First-principles data

compound, symmetry, system, functional, "shortest Re–O separation, defect charge +3 [angstrom]", "Re displacement from the ideal lattice site, charge state +3 [angstrom]", "shortest Re–O separation, defect charge +2 [angstrom]", "Re displacement from the ideal lattice site, charge state +2 [angstrom]", "shortest Re–O separation, defect charge +1 [angstrom]", "Re displacement from the ideal lattice site, charge state +1 [angstrom]"
HfZrO4, "P-1, no. 2", "Re_{Hf} center, ordered phase of the alloy", DD-RSH-CAM, 1.78, 0.05, 1.83, 0.05, 1.94, 0.04